Calculated properties

ZnTaTi (space group I4mm, tetragonal) | r2SCAN (remark: the magnetic order is undecided) | magnetic moment 0.00 μ_B/atom
Tc2MoHf (space group Fm-3m, cubic) | PBEsol | magnetic moment 0.00 μ_B/atom
LuPO4 (space group I41/a, tetragonal) | r2SCAN | magnetic moment 0.00 μ_B/atom
Al2Pt3Sr (space group P6/mmm, hexagonal) | r2SCAN | magnetic moment 0.00 μ_B/atom
ordered Cd0.75Zn0.25Te (space group I-42m, tetragonal) | r²SCAN+rVV10 | magnetic moment 0.00 μ_B/atom
YbGa3 (space group I4/mmm) | r2SCAN | magnetic moment 0.00 μ_B/atom
Ac4AsSe3 (space group Pm-3m, cubic) | PBEsol | magnetic moment 0.00 μ_B/atom
gamma-FeLiO2 | r²SCAN+U | magnetic moment 0.00 μ_B/atom
AuCa2 (space group I4/mmm, tetragonal) | PBEsol | magnetic moment 0.00 μ_B/atom
LaPd2Pt (space group P4/mmm) | r²SCAN+rVV10 | magnetic moment 0.00 μ_B/atom
Tc2ScPa (space group Fm-3m, cubic) | r2SCAN | magnetic moment 0.00 μ_B/atom
Zn4TeCl6 (space group F-43m, cubic) | r2SCAN | magnetic moment 0.00 μ_B/atom
Sn4AuRb3 (space group Imm2, orthorhombic) | r²SCAN+rVV10 | magnetic moment 0.00 μ_B/atom
Sr4GaGe3 (space group Pmm2) | r2SCAN | magnetic moment 0.00 μ_B/atom
AuTlO3 (space group Pnma, orthorhombic) | r2SCAN | magnetic moment 0.00 μ_B/atom
Th3LaC8 (space group C2, monoclinic) | r²SCAN+rVV10 | magnetic moment 0.00 μ_B/atom
AgPdMg (space group Cmmm, orthorhombic) | r2SCAN | magnetic moment 0.00 μ_B/atom
TcBe3 (space group Pm-3m) | PBE | magnetic moment 0.06 μ_B/atom
Mg3In2B2 (space group P-6m2) | r2SCAN | magnetic moment 0.00 μ_B/atom
AgLiGe2Te3 (space group Cm, monoclinic) | r2SCAN | magnetic moment 0.00 μ_B/atom
AlSCl (space group Pnma, orthorhombic) | r²SCAN+rVV10 | magnetic moment 0.00 μ_B/atom
Ga2CaTe4 (space group P-42m, tetragonal) | r²SCAN+rVV10 | magnetic moment 0.00 μ_B/atom
V2MoO8 (space group Cm) | r2SCAN | magnetic moment 0.00 μ_B/atom
Mo6NaSe2S6 (space group R-3, rhombohedral) | r2SCAN (remark: the magnetic order is undecided) | magnetic moment 0.08 μ_B/atom
Cs2Cd3Te4 (space group Ibam) | r2SCAN | magnetic moment 0.00 μ_B/atom
Hg2P2Se6 (space group P-1) | rev-vdW-DF2 | magnetic moment 0.00 μ_B/atom
PdGeS (space group P213, cubic) | r²SCAN+rVV10 | magnetic moment 0.00 μ_B/atom
KF (space group Pm-3m) | r²SCAN+rVV10 | magnetic moment 0.00 μ_B/atom
PbFCl-type BaHCl | vdW-DF-cx | magnetic moment 0.00 μ_B/atom
LiCaLaIr3 (space group R3m) | r2SCAN (remark: the magnetic order is undecided) | magnetic moment 0.12 μ_B/atom
Cu5SnSb3 (space group Imm2) | LDA | magnetic moment 0.00 μ_B/atom
Pb2Li2Te3 (space group P-3m1, trigonal) | r2SCAN | magnetic moment 0.00 μ_B/atom